Computed values

PBEsol ΔSCF on r2SCAN geometries predicts that Cl on C's site next to Si on C's site in 4H-SiC (P63mc) (4H polytype, charge +3, on the C site with 4 Si at 1.89 Å, atom: Cl with 4 Si at 2.24 to 2.38 Å, part of the defect) (remark: such values missed their lab check, which had only other elements) has a Cl 2p XPS chemical shift vs. Cl on the C site (q = +3) of -0.13 eV.